Compound & Symmetry & System & Method & Distance from the Ti atom to its nearest neighbour, O (charge +4) [Å] & Distance from the Ti atom to its nearest neighbour, O (charge +3) [Å] & Distance from the Ti atom to its nearest neighbour, O (charge +2) [Å] & Distance from the Ti atom to its nearest neighbour, O (charge +1) [Å] & Distance from the Ti atom to its nearest neighbour, O (charge 0) [Å] & Distance from the Ti atom to its nearest neighbour, O (charge -2) [Å] \\
\hline
magnesium aluminum oxide spinel & Fd-3m & Ti_i defect & DD-RSH-CAM & 1.85 & 2.02 & 2.11 & 2.08 & 1.88 & 2.01 \\